r2SCAN with HSE06 band edges run on monoclinic HfMo2O8 [C2/c, No. 15], promethium-on-hafnium substitution (PmHf) finished: unpaired electrons outside 4f shells (charge +1) = 0.00, unpaired electrons outside 4f shells (charge 0) = 1, unpaired electrons outside 4f shells (charge -1) = 0.00
r2SCAN+rVV10 with HSE06 band edges run on AgMg2InTe4 [I-42m, No. 121], Ag-site Sm (remark: further charges may be stable) finished: unpaired electrons outside 4f shells (charge +2) = 0.00, unpaired electrons outside 4f shells (charge +1) = 1, unpaired electrons outside 4f shells (charge 0) = 0.00
r2SCAN+rVV10 with HSE06 band edges run on calcium magnesium telluride Ca5MgTe6 [C2/m, No. 12], neodymium-on-calcium substitution (NdCa), site 4g at 0 0.33 0 finished: unpaired electrons outside 4f shells (charge +1) = 0.00, unpaired electrons outside 4f shells (charge 0) = 1
r2SCAN+rVV10 with HSE06 band edges run on LiAl(NH2)4 [P21/c], Tm on Li's site (remark: further charges may be stable) finished: unpaired electrons outside 4f shells (charge +2) = 0.00, unpaired electrons outside 4f shells (charge +1) = 1, unpaired electrons outside 4f shells (charge 0) = 0.00
r2SCAN with HSE06 band edges run on LiScO2 [I41/amd], Pr on Li's site finished: unpaired electrons outside 4f shells (charge +2) = 0.00, unpaired electrons outside 4f shells (charge +1) = 1, unpaired electrons outside 4f shells (charge -1) = 1, unpaired electrons outside 4f shells (charge -3) = 1, unpaired electrons outside 4f shells (charge -4) = 0.00
r2SCAN with HSE06 band edges run on MgB2C2 [Cmce], Sm on Mg's site, site 8f at 0 0.22 0.49 finished: unpaired electrons outside 4f shells (charge +1) = 0.00, unpaired electrons outside 4f shells (charge 0) = 1
r2SCAN+rVV10 with HSE06 band edges run on stannite-type Cu2SiTe4Zn, Cu-site Tb (remark: further charges may be stable) finished: unpaired electrons outside 4f shells (charge +2) = 0.00, unpaired electrons outside 4f shells (charge +1) = 1, unpaired electrons outside 4f shells (charge 0) = 0.00
r2SCAN with HSE06 band edges run on barium samarium platinum oxide BaSm2PtO5 [P4/mbm, No. 127], zirconium-on-samarium substitution (ZrSm) finished: unpaired electrons outside 4f shells (charge +1) = 0.00, unpaired electrons outside 4f shells (charge 0) = 1, unpaired electrons outside 4f shells (charge -3) = 0.00
r2SCAN with HSE06 band edges run on Tb3CuSnS7 [P63, No. 173], Cu-on-Tb antisite defect (remark: further charges may be stable) finished: unpaired electrons outside 4f shells (charge 0) = 0.00, unpaired electrons outside 4f shells (charge -1) = 1, unpaired electrons outside 4f shells (charge -2) = 0.00, unpaired electrons outside 4f shells (charge -4) = 0.00
r2SCAN+rVV10 with HSE06 band edges run on Na14Mg2Te9 [P-3], Pr on Na's site, site 6g at 0.02 0.35 0.09 (remark: further charges may be stable) finished: unpaired electrons outside 4f shells (charge +2) = 0.00, unpaired electrons outside 4f shells (charge +1) = 1, unpaired electrons outside 4f shells (charge 0) = 2
r2SCAN with HSE06 band edges run on holmium copper sulfide HoCuS2 [Pnma, No. 62], interstitial holmium (Ho_i) finished: unpaired electrons outside 4f shells (charge +3) = 0.00, unpaired electrons outside 4f shells (charge +2) = 1, unpaired electrons outside 4f shells (charge 0) = 1
r2SCAN with HSE06 band edges run on Tb3WO6(BO3) [P63], Zr on Tb's site (remark: further charges may be stable) finished: unpaired electrons outside 4f shells (charge +1) = 0.00, unpaired electrons outside 4f shells (charge 0) = 1
r2SCAN with HSE06 band edges run on ordered Mg0.5Cd0.5SiAs2 [I-4, No. 82], samarium-on-cadmium substitution (SmCd) finished: unpaired electrons outside 4f shells (charge +1) = 0.00, unpaired electrons outside 4f shells (charge 0) = 1, unpaired electrons outside 4f shells (charge -1) = 0.00
r2SCAN with HSE06 band edges run on Ga2O3 [Pbcn], Er on Ga's site (remark: further charges may be stable) finished: unpaired electrons outside 4f shells (charge +2) = 0.00, unpaired electrons outside 4f shells (charge +1) = 1, unpaired electrons outside 4f shells (charge 0) = 0.00
r2SCAN with HSE06 band edges run on BaCuSF [P4/nmm, No. 129], promethium-on-copper substitution (PmCu) (remark: further charges may be stable) finished: unpaired electrons outside 4f shells (charge +2) = 0.00, unpaired electrons outside 4f shells (charge +1) = 1, unpaired electrons outside 4f shells (charge 0) = 0.00, unpaired electrons outside 4f shells (charge -2) = 0.00
r2SCAN with HSE06 band edges run on DyPS4 [No. 142], nickel on the dysprosium site, crystallographic site 8a located at 0, 0.25, 0.38 finished: unpaired electrons outside 4f shells (charge +2) = 1, unpaired electrons outside 4f shells (charge 0) = 1, unpaired electrons outside 4f shells (charge -1) = 2, unpaired electrons outside 4f shells (charge -2) = 1
r2SCAN+rVV10 with HSE06 band edges run on bismuth gallium sulfide Bi3GaS6 [Cmc21, No. 36], promethium-on-bismuth substitution (PmBi), site 8b at 0.19 0.4 0.07 (remark: further charges may be stable; Its formation energy is below zero at every Fermi level, so either the crystal takes up this defect in bulk, or a competing phase that would limit it isn't listed) finished: unpaired electrons outside 4f shells (charge +3) = 1, unpaired electrons outside 4f shells (charge +2) = 0.00, unpaired electrons outside 4f shells (charge 0) = 0.00
r2SCAN+rVV10 with HSE06 band edges run on rubidium dysprosium sulfide RbDyS2 [R-3m, No. 166], zirconium-on-dysprosium substitution (ZrDy) (remark: further charges may be stable) finished: unpaired electrons outside 4f shells (charge +1) = 0.00, unpaired electrons outside 4f shells (charge 0) = 1
r2SCAN with HSE06 band edges run on Dy3AgGeS7 [P63, No. 173], Ge-on-Dy antisite defect (remark: further charges may be stable) finished: unpaired electrons outside 4f shells (charge 0) = 1, unpaired electrons outside 4f shells (charge -1) = 0.00
r2SCAN with HSE06 band edges run on lithium hafnium oxide Li2HfO3 [C2/c, No. 15], neodymium-on-lithium substitution (NdLi), site 4e at 0 0.24 0.25 finished: unpaired electrons outside 4f shells (charge +2) = 0.00, unpaired electrons outside 4f shells (charge +1) = 1, unpaired electrons outside 4f shells (charge 0) = 0.00, unpaired electrons outside 4f shells (charge -3) = 1
r2SCAN with HSE06 band edges run on KAgO [I4/mmm], Nd on Ag's site (remark: further charges may be stable) finished: unpaired electrons outside 4f shells (charge +2) = 0.00, unpaired electrons outside 4f shells (charge +1) = 1, unpaired electrons outside 4f shells (charge 0) = 0.00
r2SCAN with HSE06 band edges run on KBaYSi2O7 [P21/c], Pr on Y's site finished: unpaired electrons outside 4f shells (charge +1) = 1, unpaired electrons outside 4f shells (charge 0) = 0.00
r2SCAN with HSE06 band edges run on AgNO3 [R3c], Ho incorporated on the Ag sublattice (remark: further charges may be stable) finished: unpaired electrons outside 4f shells (charge +2) = 0.00, unpaired electrons outside 4f shells (charge +1) = 1, unpaired electrons outside 4f shells (charge 0) = 2
r2SCAN with HSE06 band edges run on 3C-SiC [F-43m], Er on C's site (remark: further charges may be stable) finished: unpaired electrons outside 4f shells (charge +3) = 0.00, unpaired electrons outside 4f shells (charge +2) = 1, unpaired electrons outside 4f shells (charge 0) = 1